At the r2SCAN+rVV10 level, the Fm-3m TiC(100)/Fm-3m YN(100) interface shows a shortest distance across of 2.72 Å and an interface dipole of 1.17 eV.
At the r2SCAN+rVV10 level, the I41/amd Mo2N(001)/P63/mmc BN(0001) interface shows a shortest distance across of 2.37 Å and an interface dipole of 0.848 eV.
At the r2SCAN+rVV10 level, the C2/m CuAl(001)/Fd-3m Si(100) interface shows a shortest distance across of 2.23 Å and an interface dipole of -0.0821 eV.
At the r2SCAN+rVV10 level, the P6/mmm CoSn(10-10)/Fm-3m MgO(100) interface shows a shortest distance across of 2.11 Å and an interface dipole of 1.33 eV.
According to r2SCAN+rVV10, the Fm-3m Ag(110)/Pm-3m CsPbCl3(110) interface, coincidence cell 2 has a shortest distance across of 2.59 Å and an interface dipole of -9.12e-05 eV.
According to r2SCAN+rVV10, the Fm-3m Ag(111)/R-3m SrCN2(11-20) interface, coincidence cell 3 has a shortest distance across of 2.45 Å and an interface dipole of 1.65 eV.
At the r2SCAN+rVV10 level, Fm-3m Cu(111) on Pnma SrIn2O4(100) shows a shortest distance across of 1.93 Å and an interface dipole of 0.316 eV.
At the r2SCAN+rVV10 level, the F-43m BP(110)/Pm-3m PbTiO3(110) interface shows a shortest distance across of 1.42 Å and an interface dipole of 2.06 eV.
At the r2SCAN+rVV10 level, Fm-3m Ca(110) on Pnma YScO3(001), fit 2 shows a shortest distance across of 2.22 Å and an interface dipole of 0.464 eV.
According to r2SCAN+rVV10, the Fddd TiSi2(010)/P63mc BeO(11-20) interface has a shortest distance across of 1.98 Å and an interface dipole of 0.646 eV.
According to r2SCAN+rVV10, the Fm-3m Au(111)/R-3c AlF3(01-12) interface has a shortest distance across of 2.72 Å and an interface dipole of 0.103 eV.
At the r2SCAN+rVV10 level, P63/mmc Hf2S(0001) on Cmcm InVO4(010) shows a shortest distance across of 2.05 Å and an interface dipole of -1.80 eV.
According to r2SCAN+rVV10, the P-6m2 TaN(10-10)/Pnma YAlO3(100) interface has a shortest distance across of 2.09 Å and an interface dipole of 0.800 eV.
According to r2SCAN+rVV10, P42/mnm IrO2(100) on Pnma NdRhO3(100) has a shortest distance across of 1.92 Å and an interface dipole of 1.59 eV.
At the r2SCAN+rVV10 level, Fm-3m NbN(100) on P21/c NdCuS2(110) shows a shortest distance across of 2.47 Å and an interface dipole of 0.123 eV.
At the r2SCAN+rVV10 level, the P63/mmc NbSe2(0001)/P63/mmc Pt2Si3(0001) interface shows a shortest distance across of 2.50 Å and a contact potential of 1.37 eV.
At the r2SCAN+rVV10 level, the P63/mmc Sr(0001)/P-3m1 Li2CeN2(0001) interface shows a shortest distance across of 3.36 Å and an interface dipole of 1.03 eV.
At the r2SCAN+rVV10 level, the Pm-3m YbPd(110)/F-43m CdS(110) interface shows a shortest distance across of 2.47 Å and an interface dipole of -1.25 eV.
At the r2SCAN+rVV10 level, Fd-3m HfW2(110) on F-43m ScPtSb(110) shows a shortest distance across of 2.63 Å and an interface dipole of -0.0318 eV.
According to r2SCAN+rVV10, Im-3m Ta(110) on R-3c Ga2O3(01-12), fit 2 has a shortest distance across of 2.05 Å and an interface dipole of 1.10 eV.
At the r2SCAN+rVV10 level, the Pm-3n Mo3Ge(100)/Fm-3m BaS(100) interface shows a shortest distance across of 2.44 Å and an interface dipole of 1.69 eV.
According to r2SCAN+rVV10, the P4/mmm MnAl(001)/P63/mmc GaSe(0001) interface has a shortest distance across of 2.42 Å.
At the r2SCAN+rVV10 level, the Fm-3m Au(111)/Fd-3m MgIn2S4(100) interface shows a shortest distance across of 2.36 Å and an interface dipole of -0.0581 eV.
At the r2SCAN+rVV10 level, the Fm-3m Au(111)/P-31m CaSb2O6(11-20) interface shows a shortest distance across of 2.15 Å and an interface dipole of -1.12 eV.
According to r2SCAN+rVV10, the Fm-3m Au(100)/Ibam SiSe2(110) interface has a shortest distance across of 2.72 Å and an interface dipole of 1.13 eV.
At the r2SCAN+rVV10 level, the R-3m Bi4Se3(0001)/R3m MoS2(0001) interface shows a shortest distance across of 3.44 Å and an interface dipole of -0.351 eV.
According to r2SCAN+rVV10, I4/mmm SrGa4(112) on Pm-3m CsAu(110) has a shortest distance across of 2.55 Å and an interface dipole of 1.61 eV.
According to r2SCAN+rVV10, the P63/mmc Ti2AlC(0001)/F-43m BN(110) interface has a shortest distance across of 2.00 Å and an interface dipole of -0.551 eV.
According to r2SCAN+rVV10, the Im-3m Li(100)/Cmcm ZrSi2(010) interface has a shortest distance across of 2.57 Å and a contact potential of -2.36 eV.
According to r2SCAN+rVV10, the Fm-3m Cu(100)/Immm K2PtS2(001) interface has a shortest distance across of 3.32 Å and an interface dipole of 2.54 eV.
At the r2SCAN+rVV10 level, the P63/mmc Re(0001)/P-6m2 InSe(0001) interface shows a shortest distance across of 2.59 Å and an interface dipole of 0.734 eV.
According to r2SCAN+rVV10, the I4/mmm MoSi2(110)/P63/mmc YSF(0001) interface has a shortest distance across of 1.83 Å and an interface dipole of -0.429 eV.